According to DFT-PBEsol, a Cd_Sn center in rhombohedral Y-Zn-Sn compound Y4Zn3Sn (R-3m) (25% Cd) has an average DOS within approximately ±0.4 eV of the Fermi level of 0.763 states/eV per atom.

According to DFT (LDA), a S_Si[0] center in monoclinic Sc5SiS5 (C2/m) (44-atom cell) has an average DOS within approximately ±0.4 eV of the Fermi level of 0.280 states/eV per atom.

At the r2SCAN+SOC level, a neutral Sc-on-Pt antisite (5-fold site) in La2ScPt3Si4 (P-4m2) (30-atom cell) shows an average DOS within approximately ±0.4 eV of the Fermi level of 0.399 states/eV per atom.

According to r2SCAN-L, vanadium aluminum carbide MAX phase (P6_3/mmc) has an average DOS within approximately ±0.4 eV of the Fermi level of 0.558 states/eV per atom.